| compound | symmetry | method | polycrystalline shear modulus in the Voigt-Reuss-Hill approximation [GPa] | polycrystalline Young's modulus (Hill) [GPa] | elastic stiffness coefficient c11 [GPa] | elastic stiffness coefficient c12 [GPa] | elastic stiffness coefficient c13 [GPa] |
|---|---|---|---|---|---|---|---|
| tetragonal tungsten trioxide (WO₃) | P4/nmm | optB88-vdW | 95.72 | 241.4 | 340.6 | 194.3 | 88.82 |